{"compound": "a-InGaZnO4 (cooling rate 3 K/ps)", "system": "O atom (neighbours Ga at 1.99 Å (which has 5 O), Zn at 2.00 Å (4 O), In at 2.27 Å (6 O), In at 2.44 Å (6 O); H at 2.19 Å; 2.2 Å from the defect) at interstitial H (charge 0; as H on metal; nearest metals Zn at 1.7 Å, Ga at 2.2 Å, Ga at 2.7 Å, In at 2.9 Å and Zn at 3.2 Å)", "method": "LAK on r2SCAN geometries", "remark": "a learned potential made the glass; this form is never the stable one in HSE06", "¹⁷O a_iso [MHz]": -76.0, "principal ¹⁷O HFCC (smallest in magnitude) [MHz]": -40.0, "intermediate-magnitude principal value of the ¹⁷O hyperfine tensor [MHz]": -40.0, "oxygen-17 principal hyperfine parameter A of largest magnitude [MHz]": -147}